Calculated properties

formula & space group & functional & highest polar longitudinal frequency [cm-1] \\
\hline
BaSiP$_2$O$_8$ & C2/m & r²SCAN & 1264 \\
Mo$_2$KO$_2$Cl$_7$ & C2/c & r²SCAN+U+rVV10 and HSE06 & 1048 \\
CuK$_2$Cs$_4$Si$_2$O$_8$ & P4$_2$/mnm & r²SCAN and HSE06 & 956 \\
TlCrMo2O8 & Pnma & r²SCAN+U and HSE06 & 1007 \\
stenonite (Sr$_2$AlCO$_3$F$_5$) & - & r²SCAN & 1543 \\
BaNaBO$_3$ & C2/m & r²SCAN & 1312 \\
La$_4$N$_2$S$_3$ & Pnnm & r²SCAN & 535 \\
Ca$_3$Si$_2$O$_6$(OH)$_2$·2H$_2$O & Cc & r²SCAN & 3469 \\
triclinic RuP$_4$ & - & r²SCAN & 519 \\
SrO2 & I4/mmm & r²SCAN & 401 \\
KP & P2$_1$2$_1$2$_1$ & r²SCAN and r²SCAN+rVV10 & 374 \\
Hg$_3$S$_2$F$_2$ & I2$_1$3 & r²SCAN & 331 \\
TiZrPb$_2$O$_6$ & P4mm & r²SCAN & 808 \\
VCa$_2$O$_4$ & I-42d & r²SCAN+U and HSE06 & 804 \\
NiPS$_3$ & C2/m & r²SCAN+rVV10 and PBEsol+U & 592 \\
ZnTeO3 & Pbca & r²SCAN & 783 \\